{"formula": "beta-Si3N4", "case": "neutral N vacancy (site 1 of 2), supercell size: 28 atoms", "xc": "DFT-LDA", "net spin moment of the cell [μB]": 1, "largest spin moment on one atom [μB]": 0.106}
{"formula": "Ga3Al2Sb5", "sg": "Imm2", "xc": "DFT (PBE)", "remark": "doubtful: the gap is so narrow that the bands may be inverted", "hole mass (harmonic mean over directions) [m_e]": 0.053}
{"formula": "gray As", "sg": "R-3m", "xc": "revPBE", "calculated band gap [eV]": 0.00, "experiment": "As (amorphous): band gap = 1.18 eV (300 K)"}
{"formula": "SnPtSe4", "case": "neutral Se vacancy (next to 1 Pt and 2 Sn) in a sheet, supercell of 36 atoms at an in-plane biaxial strain of -2%, chemical potentials of the pure elements", "xc": "MACE-MPA-0 (machine-learned potential)", "formation energy [eV]": 1.02}
{"formula": "ordered Ge1.5Si1.5N4", "sg": "Cc", "case": "C at the N position (site 1 of 8), site fraction 1/16", "xc": "DFT (PBE)", "net spin moment of the cell [μB]": 1, "largest spin moment on one atom [μB]": 0.431}
{"formula": "1T-SnSe2", "sg": "P-3m1", "case": "two-dimensional (2D) nanosheet, layer count 2", "xc": "PBE+D3(BJ)", "cleavage energy [J/m²]": 0.37}
{"formula": "(110)-oriented Ti2CuAl surface", "sg": "Pmmm", "case": "t_film = 9.2 Å", "xc": "DFT (r2SCAN)", "work function [eV]": 4.35}
{"formula": "MgHgZn3S5", "sg": "Cm", "case": "neutral Zn vacancy (site 1 of 3), supercell size: 30 atoms", "xc": "SCAN", "remark": "doubtful: the moment doesn't fit the electron count, so bands are partly filled on this k-mesh", "net spin moment of the cell [μB]": 1, "largest spin moment on one atom [μB]": 0.168}